First-principles data

r²SCAN predicts that oxygen-vacancy–fluorine complex near the interface of an amorphous La2O3 film on amorphous SiO2 (within non-crystalline La2O3, 6.1 Å from interface no. 1) (remark: one site in one model; shallow levels aren't counted; includes a wider rearrangement of the stack) has a stable charge state at the a-La2O3 VBM of 3 e and a stable charge state at the CBM of amorphous La2O3 of 1 e.
rev-vdW-DF2 gives the reaction CCCHO* + O* → CCCO* + OH* on Rh(100) (remark: this method missed its lab check) a reaction barrier referenced to the separately adsorbed reactants of 1.38 eV.
PBEsol on HSE06 geometries predicts that Sc on Zr's site in monoclinic ZrO2 (space group P21/c) (charge 0, spin 1/2, about C1 symmetry, nucleus: O with 2 Zr at 2.02 to 2.13 Å and 1 Sc at 2.06 Å, 2.79 Å from the atom with the most spin) (remark: a lower, rearranged state exists) has a ¹⁷O Fermi contact term of -4.30 MHz, a ¹⁷O dipolar hyperfine coupling T (A∥ = a_iso + 2T) of -8.94 MHz, a ¹⁷O quadrupole coupling constant of 0.88 MHz and a site spin magnetisation (Voronoi-cell integration) of 0.058 electrons.
PBEsol gives interstitial vanadium in zinc-blende GaAs (space group F-43m, cubic) (at the lowest point of the migration energy curve) (remark: the same calculation in r2SCAN missed its lab check) an elastic dipole P at charge +2, Fermi level at the valence band maximum, with Pij = P δij (positive for expansion of the host) of 4.9 eV.
B2GP-PLYP-D3(BJ)//ωB97X-D3(BJ) gives the gas-phase dissociative ionization e⁻ + PdH(hfac) → PdH⁺ + hfac + 2 e⁻ (hfac: hexafluoroacetylacetonato) (remark: not checked against measurements) a minimum energy thermochemically required for the reaction at 0 K of 11.67 eV.
r²SCAN predicts that an O atom (bonded to 3 Ga; 3.58 Å from the defect) at an O vacancy holding one H (charge +1; as H on metal; the missing O was bonded to 3 Ga; nearest metals Ga at 1.9 Å, Ga at 2.2 Å, Ga at 2.5 Å, Ga at 3.4 Å and Ga at 3.4 Å) in amorphous In-Ga-O with In:Ga = 1:5 (remark: such values missed their lab check; a learned potential made the glass; includes a lasting rearrangement of the glass) has a ¹⁷O NMR quadrupolar coupling parameter C_Q of 4.40 MHz and an EFG tensor asymmetry of 0.20.
optB86b-vdW on r2SCAN geometries predicts that vacancy-mediated migration of beryllium in WC (space group P-6m2, hexagonal) (on the C sublattice, in a pair with one C vacancy) (remark: the same calculation in r2SCAN missed its lab check) has a diffusion activation energy at constant vacancy concentration of 2.66 eV.
r2SCAN with a full core hole predicts that the O atom (of those within 4 Å) whose 1s level changes most at an O vacancy (charge 0) in amorphous In-Ga-O with In:Ga = 2:1 (remark: such values missed their lab check; a learned potential made the glass; some sites may ionize in a larger cell; some sites aren't minima in HSE06; some sites include a lasting rearrangement of the glass) has an O K-edge XAS onset shift vs. the same atom without the defect (mean of the 8 sites with 3 In and 1 Ga nearest neighbors) of -0.34 eV, an edge-onset shift of the O K-edge X-ray absorption, same atom with versus without the defect, mean over 3 sites bonded to 4 In of -0.29 eV, an O K-edge XAS onset shift vs. the same atom without the defect (mean of the 5 sites with 1 In and 2 Ga nearest neighbors) of 0.16 eV, a shift of the intensity-weighted mean energy of the oxygen K-edge absorption from the same atom's defect-free value, averaged across 29 sites of -0.08 eV, a minimum signed shift among 29 sites of the O K-edge NEXAFS centroid from that of the same atom in the defect-free cell of -0.33 eV and a shift in the centre of gravity of the O K-edge absorption with respect to the same atom in the absence of the defect, maximum across 29 sites of 0.20 eV.
r²SCAN predicts that an O atom (bonded to 2 Ga and 1 Zn at 1.84 to 1.94 Å) (the 3rd highest in coupling of 3 such) in amorphous Ga-Zn-O with Ga:Zn = 2:1 (quenched sample no. 5, free of defects) (remark: such values missed their lab check; a learned potential made the glass) has a ¹⁷O NMR quadrupolar coupling parameter C_Q of 3.94 MHz and an EFG tensor asymmetry of 0.54.
HSE06-D3(BJ)//r2SCAN+rVV10 with a ωB97M-V cluster correction predicts that the etch step (*CH2)SiF3 + HCl(g) → *CH3 + SiClF3(g) (HCl breaking the last Si-C back bond) on low-cristobalite SiO2(101) carrying 4.9 single silanol (≡Si–OH) sites per nm² (periodic slab with a lateral area of 1.63 nm²) (remark: not checked against measurements) has an initial-state adsorption energy Ead (negative for binding) of -0.45 eV, a reaction energy from separated reactants to separated products of -0.47 eV, an adsorbed product complex energy with respect to the isolated reactants of -0.68 eV and an energy required to desorb the volatile reaction product of 0.22 eV.
ωB97M-V/SMD//B3LYP-D4 predicts that the aqueous cleavage of the Si-O bond of Si(OH)2-O in the ring Si(OH)2O(SiH2O)3 (a cluster model of SiO2) by H2F3⁻ (3 further explicit waters, etchant at 1 mol/L, associative path) (remark: this method missed its lab check) has an electronic energy of the entrance-channel complex relative to the separated-reactant asymptote of -54.3 kJ mol⁻¹, an electronic energy of TS1 (Si–F bond formation and H transfer) relative to the separated reactants of -41.0 kJ mol⁻¹, an electronic energy of the intermediate (IM, adduct) relative to the separated-reactant asymptote of -46.0 kJ mol⁻¹, an electronic energy ΔEel of the second TS (H transfer with rupture of the Si–O bond) referenced to the infinitely separated reactants of -38.8 kJ mol⁻¹ and a ΔE_elec of the product complex vs. separated reactants of -68.8 kJ mol⁻¹.
transition-state theory on HSE06-D3(BJ)//r2SCAN+rVV10 with a CCSD(T) cluster correction gives the etch step (*Si)(*SiH)2Si(NH2) + HCl(g) → (*Si)(*SiH)SiCl(NH2) + *SiH2 (HCl breaking the Si-Si chain bond) on H-terminated Si(110) (one H per surface Si atom) (periodic slab with a lateral area of 1.25 nm²) (remark: r2SCAN+rVV10 missed its lab check on barriers) a log₁₀ of the barrier-crossing rate (s⁻¹ per free site) from the gas phase at 25 °C and 1 Torr of -22.9, a log₁₀ of the barrier-crossing rate (s⁻¹ per free site) from the gas phase at 250 °C and 1 Torr of -11.9, a log₁₀ of the barrier-crossing rate (s⁻¹ per free site) from the gas phase at 600 °C and 1 Torr of -5.9, a base-10 logarithm of the first-order rate constant in s⁻¹ for reaction of the adsorbed reactant at 25 °C of -17.3, a base-10 logarithm of the first-order rate constant in s⁻¹ for reaction of the adsorbed reactant at 250 °C of -4.3 and a base-10 logarithm of the first-order rate constant in s⁻¹ for reaction of the adsorbed reactant at 600 °C of 2.6.
HSE06 predicts that C on O's site next to Mg on Hf's site in HfZrO4 (space group Pc) (polar orthorhombic phase, Hf and Zr in alternate (001) planes, charge +1, spin 1/2, on the O site with 2 Hf and 1 Zr at a mean 2.11 Å, about C1 symmetry, nucleus: Mg with 6 O at 1.95 to 2.31 Å and 1 C at 2.23 Å, part of the defect, 2.23 Å from the atom with the most spin) (remark: this charge is never the stable one; the isotropic part lacks core polarization) has a ²⁵Mg isotropic hyperfine coupling constant of 1.12 MHz and an anisotropic ²⁵Mg hyperfine coupling constant b (A∥ = a + 2b) of -0.63 MHz.
CCSD(T)//ωB97X-D3(BJ) predicts that the ligand-exchange pathway from MoH(O)2Br + SiH4 to MoH2(O)2 + SiH3Br in the gas phase (remark: not checked against measurements) has an enthalpy of reaction at 298 K of 78.0 kJ mol⁻¹.
ωB97M-V/SMD//B3LYP-D4 predicts that hydrolysis of the Ge–Si bond in the SiGe cluster model Ge(OH)F2-SiH3 by H2O in aqueous solution (3 additional explicit water molecules, pure water, associative mechanism) (remark: this method missed its lab check; ωB97M-V's barriers for Ge and SiGe are far above those from measured etch rates) has a largest free energy barrier at 25 °C measured from the reactants or any preceding minimum of 194.6 kJ mol⁻¹ and a log10 of the Eyring rate constant per bond (s⁻¹) in pure water at 25 °C of -21.3.
DD-PBE0 gives N occupying the oxygen site in a-InGaZnO4 (on an O site originally bonded to Ga (1.92 Å), Zn (2.00 Å), Ga (2.11 Å), In (2.25 Å)) (remark: a learned potential made the glass; not checked against measurements, and a related check on crystals missed; a single hole may be bound too weakly; one site in one model; includes a lasting rearrangement of the glass) a charge-state transition level (0/−1) under the CBM of 1.74 eV and a charge-state transition level (0/−1) referenced to the VBM of 1.62 eV.
r2SCAN+rVV10 gives the band of the antisymmetric deformation of CH3 bonded to N (4 modes per cell) at the reacting site before the step SiMe3* → SiMe2* + Me* (earlier: SiMe3(NMe2) dissociates at its bond to NMe2) on bare Al(111) (1.1 nm² cell) (remark: not checked against measurements) an IIR per cell (E ⊥ surface) of 5.0 km/mol.
r²SCAN gives In2O3 in the Ia-3 structure with 1.04% substitution of O by Cl (4.8×10²⁰ cm⁻³) (periodic charge-neutral doping, pristine r2SCAN lattice constants, SOC not included) (remark: not checked against measurements) a free-electron-to-donor ratio n/ND of 1.
r2SCAN on HSE06 geometries gives a lanthanum-on-zirconium substitution in ZrSiO4 (space group I41/amd, tetragonal) (charge 0, spin 1/2, about C1 symmetry, nucleus: Si with 4 O at 1.61 to 1.66 Å, 2.86 Å from the atom with the most spin) (remark: the defect's images may have set the spin's place; the isotropic part lacks core polarization) an isotropic ²⁹Si hyperfine parameter A_iso of 13.5 MHz and a b(²⁹Si) (A∥ = a + 2b) of -0.50 MHz.
PBEsol on HSE06 geometries predicts that a palladium-on-silicon substitution in zinc-blende Si0.5Ge0.5 (space group F-43m, cubic) (an ordered alloy, charge +1, spin 1/2, about C3v symmetry, nucleus: Ge with 4 Si at 2.40 to 2.41 Å, 7.96 Å from the atom with the most spin, mean of 3 alike) (remark: sensitive to the k-mesh) has a site spin magnetisation (Voronoi-cell integration) of 0.012 electrons.
HSE06 at r2SCAN's lattice gives a lithium-on-gallium substitution complexed with a phosphorus-on-nitrogen substitution in hexagonal GaN (charge -2, C3v symmetry, local vibrational mode: the 2nd highest of 7, mostly of atoms other than the defect's Li, 2-fold degenerate) (remark: may lie within the host's longitudinal optical band) a ν_harm of 764 cm⁻¹.
HSE06-D3(BJ)//r2SCAN+rVV10 with a ωB97M-V cluster correction gives the reaction SiH2Cl* + H* → SiH2* + HCl(g) (elimination from an adsorbed fragment; the group's Cl leaves with the other site's H) at neighbouring atoms of two dimers in one row (Ge-SiH2Cl and Ge-H) on Ge(001)-(2×1):H surface, apart from the reacting sites (2.56 nm² slab cell) (remark: not checked against measurements; the path ends above the lowest product, and the step's own rise may be far lower; the path's product lies well above the lowest) an energetic span δE, max(Ej − Ei) with state j after state i, desorption included of 3.14 eV.
HSEsol gives an indium-on-hafnium substitution complexed with a tantalum-on-hafnium substitution in m-HfO2 (global-minimum configuration found for each charge state) (remark: not checked against measurements) a relaxation volume of the defect with charge 0 of -1.0 Å^3, a rate of change of formation energy with (001) in-plane biaxial tensile strain at charge 0 of 35 meV/% and a dE_f/dε (uniaxial stress ∥ [100], tensile ε > 0, q = 0) of 8 meV/%.
r2SCAN ΔSCF predicts that the metal atom (of those within 4 Å) whose 1s level changes most at an O vacancy (charge +2) in amorphous In-Zn-O with In:Zn = 1:5 (remark: not checked against measurements; a learned potential made the glass; without the cell's charged background, about 0.2 eV higher per unit of positive charge; some sites aren't minima in HSE06; some sites include a lasting rearrangement of the glass) has a ΔEB(Zn 2p) relative to the Zn average in the defect-free film (mean of 24 sites where the atom is Zn) of 0.62 eV, a Zn 2p XPS binding-energy shift from the element's average in the defect-free film (lowest of 24 sites occupied by Zn) of -0.07 eV, a maximum ΔEB(Zn 2p) over 24 Zn-occupied sites, referenced to the mean for Zn in the defect-free film of 1.11 eV, a Zn 2p XPS binding-energy shift from the element's average in the defect-free film (mean over the 16 sites 3-fold coordinated by O) of 0.78 eV and a Zn 2p XPS binding-energy shift from the element's average in the defect-free film (mean over the 8 sites 4-fold coordinated by O) of 0.30 eV.
ωB97M-V//ωB97X-D3(BJ) predicts that Fe(OAc)3 → Fe(OAc)2 + OAc (gas phase) (remark: not checked against measurements) has an energy required to break the bond at T = 0 K of 2.84 eV.
HSE06 on r2SCAN geometries gives an O atom (bonded to 2 Ga and 1 Zn at 1.83 to 2.07 Å) in amorphous Ga-Zn-O with Ga:Zn = 1:5 (quenched sample no. 7, free of defects) (remark: such values missed their lab check; a learned potential made the glass) a ¹⁷O NMR quadrupolar coupling parameter C_Q of 5.62 MHz.
r2SCAN+rVV10 gives the reaction Sb (adatom) + P (top layer) → Sb (top layer) + P (adatom) (an adatom's exchange into the top layer) on clean InP(110) surface (1.47 nm² slab cell) (remark: not checked against measurements) an activation barrier of 1.00 eV and a reverse activation barrier with an intermediate as starting state of 0.49 eV.
r2SCAN+rVV10 gives the reaction Zn(acnac)2* → Zn vacancy + Zn(acnac)2(g) (acnac = 4-iminopent-2-en-2-olate) at a top Zn atom (originally bonded to 4 F and 1 O) on fluorinated wurtzite ZnO(10-10), with 11.9 F per nm² (1.34 nm² cell) (remark: not checked against measurements; the surface is metastable, as it has a lower form) a desorption energy (E_des) of the etch product of 3.00 eV.
RPBE on rescaled r2SCAN geometries predicts that Ar bound to the Si vacancy in CoSi2 (space group Fm-3m, cubic) (remark: not checked against measurements) has a log10 of the vacancy concentration per host atom required to trap 50% of the Ar at 100 °C of -26.8, a log10 of the vacancy concentration per host atom required to trap 50% of the Ar at 400 °C of -14.7 and a log10 of the vacancy concentration per host atom required to trap 50% of the Ar at 800 °C of -9.1.
r²SCAN predicts that a free-standing [100] NW (diameter 0.79 nm) of RhSi (space group Pnma, orthorhombic) (longitudinal transport at 300 K, one 20-atom Rh10Si10 unit per period) (remark: not checked against measurements; partly reconstructed from the ideal cut; another spin state competes) has a ballistic Landauer conductance at μ − EF = -0.2 eV of 1.89 G₀, a ballistic Landauer conductance at μ − EF = -0.1 eV of 1.51 G₀, a ballistic Landauer conductance at μ − EF = +0.1 eV of 1.28 G₀ and a ballistic Landauer conductance at μ − EF = +0.2 eV of 2.26 G₀.
ωB97X-D3(BJ) gives the gas-phase protolysis InCp + PH3 → In(PH2) + CpH a Δ‡S at 298 K and 1 bar (singlet PES, referenced to separated reactants) of -133.9 J/(mol K) and a ΔZPE‡ (singlet, relative to separated reactants) of -5.2 kJ mol⁻¹.
HSE06 predicts that interstitial zinc in C (space group Fd-3m, cubic) (remark: a lower state may be missing; this method missed its lab check) has a most positive stable charge of 2 e and a lowest stable charge state of -2 e.